Simulation summary

Task: estimate the r²SCAN result for Ta3Be2 [P4/mbm].
Answer: total magnetic moment per atom 0.0 μB per atom

Task: estimate the r²SCAN result for the (120) surface of Ba2ZnAs2 [Ibam].
Answer: specific surface energy 0.5 J/m^2